Calculated properties

Formula  System  Theory  Remark  Result
bare NiSi(010), in the setting Pnma, whose b is the shortest axis  surface Ni atom (bonded to 4 Si, and to 2 C of the adsorbate; 0.2 Å above the adsorbate-free surface's top heavy atom) beside intact adsorbed aniline, coverage 0.89 per nm²  r²SCAN ΔSCF on r²SCAN+rVV10 geometries  its lab check passed, but had no case like this; the thin slab distorts; the surface is metastable, as it has a lower form; its calibration, in a metal, may not carry over  E_B(Ni 2p3/2) (E_F = 0, calibrated to one experimental line) 853.17 eV
bare NiAl(110)  surface Ni atom (bonded to 6 Al and 4 Ni, and to Ti of the adsorbate; 0.1 Å below the adsorbate-free surface's top heavy atom) beside intact adsorbed TiBr4, coverage 1.08 per nm²  PBEsol ΔSCF on r²SCAN+rVV10 geometries  its lab check passed, but had no case like this  E_B(Ni 2p3/2) (E_F = 0, calibrated to one experimental line) 853.36 eV; XPS chemical shift of Ni 2p3/2 from the substrate component 0.49 eV